First-principles data

With DFT-r2SCAN, we obtain for Ta8WN9 (space group R3m) a formation enthalpy of -1.2 eV per atom.

Calculations on the (11-20) surface of Ba3Ca4H12Cl2 (space group P-6) with DFT-r2SCAN yield a surface energy σ of 0.5 J m⁻².

With r²SCAN+U, we obtain for SrCa7PbCu7F32 (space group P2) (remark: the magnetic order is undecided) a magnetic moment per atom of 0.0 μB per atom.

With DFT-r2SCAN, we obtain for Sc8Hf2N9 (space group P-1) a calculated density of 6.11 g/cm³, an energy above the convex hull of competing phases of 10 meV atom⁻¹, an energy of cohesion of 6.71 eV per atom and an electronic density of states at the Fermi level N(EF) of 0.19 per eV per atom.

Calculations on tetragonal TiFeSr2O6 (space group I4/m, tetragonal) with DFT-r2SCAN yield a modulus of rigidity (G) of 93 GPa and a Young's modulus E of 234 GPa.

Calculations on orthorhombic NaKTe (space group Pnma, orthorhombic) with DD-r²SCANH with spin-orbit coupling yield a smallest vertical gap relative to the band gap Eg, both from DD-r2SCANH of 0.00 eV.

Calculations on orthorhombic CoGa2O4 (cobalt gallate) (space group Imma, orthorhombic) with DFT-HSE06 yield an atomic volume of 10 Å³ per atom.

Calculations on hexagonal Re3MgLa2 (space group P6_3/mmc, hexagonal) with DFT-r2SCAN yield a calculated density of 11.52 g/cm³, an energy above the convex hull of competing phases of 126 meV atom⁻¹, an energy of cohesion of 5.28 eV per atom and an electronic density of states at the Fermi level N(EF) of 0.61 per eV per atom.